| formula | space group | case | functional | remark | result | experimental value |
|---|---|---|---|---|---|---|
| tetragonal Co2NiCu | I4/mmm, tetragonal | (100) facet, slab thickness = 3.4 Å | PBE | doubtful: it includes the strain energy of another functional's geometry | surface energy per unit area 1.96 J/m² | - |
| tetragonal Fe2Co3Cu3 | P4mm, tetragonal | substitutional Zn impurity at the Cu site (next to 4 Co, 4 Cu and 4 Fe), 8.33% Zn doping | PBEsol | - | lattice parameter a 3.565 Å; lattice parameter c 6.927 Å; average distance from the dopant site to its 12 nearest neighbors 2.515 Å; per-atom volume change ΔV/V0 0.205 % | - |
| orthorhombic MgCdF4 | Cmmm, orthorhombic | (100) facet, slab thickness = 3.5 Å | LDA | - | EA 4.14 eV | - |
| orthorhombic CsLaCdN2 | Cmc21, orthorhombic | (100) facet, slab thickness = 7.4 Å | PBE+D4 | - | EA 2.18 eV | - |
| tetragonal HfZrNb2O8 | I-42m, tetragonal | - | WC | - | calculated VBM–CBM gap 0.00 eV | - |
| SnGeCr2Te6 | - | sheet | HSE06 | doubtful: it includes the strain energy of another functional's geometry | mixing energy relative to isostructural GeCrTe3 and SnCrTe3 sheets 5.371 meV per atom | - |
| RuIr | R-3m | - | r2SCAN | - | V/N 13.9 A^3/atom | - |
| hexagonal BN | P-6m2, hexagonal | - | LDA | - | enthalpy of formation -1.51 eV atom⁻¹ | BN (phase not stated): formation enthalpy = -251 kJ/mol (298 K, fluorine bomb calorimetry) |
| rhombohedral MgPbSSe | R3m, rhombohedral | substitutional Sb impurity at the S site, substituted fraction x = 1/7 | rSCAN | - | calculated largest energy gap near the Fermi level 0.810 eV; calculated energy gap between occupied and unoccupied states 0.000 eV | - |
| monoclinic Nb3Al8 | C2/m, monoclinic | substitutional Zn impurity at the Al site (site 2 of 4), substituted fraction x = 1/24 | PBE | - | lattice parameter a 9.529 Å; lattice parameter b 3.834 Å; lattice parameter c 10.04 Å; average distance from the dopant site to its 12 nearest neighbors 2.840 Å; per-atom volume change ΔV/V0 -0.031 % | - |
| 3R-MoSe2 | - | 2D sheet, 3-layer slab | PBE+D3(BJ) | doubtful | EA 3.93 eV | - |
| FeCoB | Fmmm | Zn substituting for Fe, 1 in 12 | PBEsol | - | substitution energy E_sub 1.02 eV | - |
| hexagonal TiNbFe4 | P63mc, hexagonal | - | PET-OMat-S (machine-learned potential) | - | K0 120 GPa | - |
| trigonal MgCdZn2S4 | P3m1, trigonal | (11-20) facet, slab thickness = 3.9 Å | PBEsol | - | mean distance to the closest neighbouring atom 2.284 Å; slab thickness between the outermost nuclei 2.496 Å; minimum interatomic distance 2.240 Å | - |
| tetragonal MoWFe2Ga4Ge4 | I-42m, tetragonal | - | r2SCAN | - | electronic DOS in a window of about ±0.4 eV centered on the Fermi energy 0.343 states/eV per atom; spin polarization near the Fermi level -36.37 %; largest local spin magnetic moment μ_spin 2.182 μ_B | - |
| orthorhombic Mg3RuC4 | Immm, orthorhombic | (100) facet, slab thickness = 5.1 Å | PBEsol | - | electronic DOS in a window of about ±0.2 eV centered on the Fermi energy 0.560 states/eV per atom | - |